Simulation summary

Calculations on ordered Zr2In0.5Al0.5 (space group P-6m2) with WC (remark: doubtful: it includes the strain energy of another functional's geometry) yield a formation energy of -0.3 eV per atom.
With HSE06+D3(BJ), we obtain for HfVI6 (space group C2/m) a maximum spin magnetic moment on a single atom of 2.580 Bohr magnetons.